{"formula": "CaAl2O4", "sg": "P21/m", "case": "interstitial H", "xc": "r²SCAN, against HSE06's band edges", "defect donor level below the conduction band edge [eV]": 2.99, "ionization energy of the deepest defect level, measured from the nearer band edge [eV]": 2.99, "acceptor ionization energy ΔEA from the valence band edge [eV]": 3.90, "E_f(H_i⁺) at the VBM referenced to H2(g) [eV]": -1.52}
{"formula": "ordered Ga0.25Al0.75Sb", "sg": "No. 31", "case": "hydrogen interstitial", "xc": "r²SCAN+rVV10, against HSE06's band edges", "defect donor level below the conduction band edge [eV]": 0.99, "acceptor ionization energy ΔEA from the valence band edge [eV]": 0.35, "ionization energy of the deepest defect level, measured from the nearer band edge [eV]": 0.35, "E_f(H_i⁺, EF = E_VBM) [eV]": 1.56}
{"formula": "Ac2MgGeO6", "sg": "R-3", "case": "interstitial Ru", "xc": "r²SCAN, against HSE06's band edges", "defect donor level below the conduction band edge [eV]": 2.56, "ionization energy of the deepest defect level, measured from the nearer band edge [eV]": 2.56}
{"formula": "GaAl5O9", "sg": "No. 9", "case": "chlorine interstitial", "xc": "r²SCAN, against HSE06's band edges", "defect donor level below the conduction band edge [eV]": 3.78, "ionization energy of the deepest defect level, measured from the nearer band edge [eV]": 3.41}
{"formula": "Ag2BeSiTe4", "sg": "No. 82", "case": "hydrogen interstitial", "xc": "r²SCAN, against HSE06's band edges", "defect donor level below the conduction band edge [eV]": 1.05, "acceptor ionization energy ΔEA from the valence band edge [eV]": 0.64, "ionization energy of the deepest defect level, measured from the nearer band edge [eV]": 0.64, "E_f(H_i⁺, EF = E_VBM) [eV]": 1.19}
{"formula": "KSiB3", "sg": "No. 166", "case": "hydrogen interstitial", "xc": "r²SCAN+rVV10, against HSE06's band edges", "defect donor level below the conduction band edge [eV]": 1.05, "ionization energy of the deepest defect level, measured from the nearer band edge [eV]": 1.05, "E_f(H_i⁺, EF = E_VBM) [eV]": -0.04}
{"formula": "Cd2PI", "sg": "Pna21", "case": "Na on Cd's site", "xc": "r²SCAN, against HSE06's band edges", "defect donor level below the conduction band edge [eV]": 1.21, "acceptor ionization energy ΔEA from the valence band edge [eV]": 0.92, "ionization energy of the deepest defect level, measured from the nearer band edge [eV]": 0.92}
{"formula": "AlGeTaO6", "sg": "P42nm", "case": "interstitial F", "xc": "r²SCAN, against HSE06's band edges", "defect donor level below the conduction band edge [eV]": 1.96, "acceptor ionization energy ΔEA from the valence band edge [eV]": 1.80, "ionization energy of the deepest defect level, measured from the nearer band edge [eV]": 1.80}
{"formula": "Bi2GeTeO8", "sg": "No. 5", "case": "chlorine interstitial", "xc": "r²SCAN, against HSE06's band edges", "defect donor level below the conduction band edge [eV]": 2.40, "ionization energy of the deepest defect level, measured from the nearer band edge [eV]": 1.33, "acceptor ionization energy ΔEA from the valence band edge [eV]": 1.33}
{"formula": "Sn3O2F2", "sg": "No. 15", "case": "hydrogen interstitial", "xc": "r²SCAN+rVV10, against HSE06's band edges", "defect donor level below the conduction band edge [eV]": 0.57, "acceptor ionization energy ΔEA from the valence band edge [eV]": 0.74, "ionization energy of the deepest defect level, measured from the nearer band edge [eV]": 0.57, "E_f(H_i⁺, EF = E_VBM) [eV]": 1.18}
{"formula": "NaLi2As", "sg": "No. 225", "case": "hydrogen interstitial", "xc": "r²SCAN+rVV10, against HSE06's band edges", "defect donor level below the conduction band edge [eV]": 0.88, "ionization energy of the deepest defect level, measured from the nearer band edge [eV]": 0.87, "E_f(H_i⁺, EF = E_VBM) [eV]": 0.99}
{"formula": "Ba2WO5", "sg": "No. 62", "case": "hydrogen interstitial", "xc": "r²SCAN, against HSE06's band edges", "defect donor level below the conduction band edge [eV]": 0.64, "ionization energy of the deepest defect level, measured from the nearer band edge [eV]": 0.64, "E_f(H_i⁺) at the VBM referenced to H2(g) [eV]": -2.16}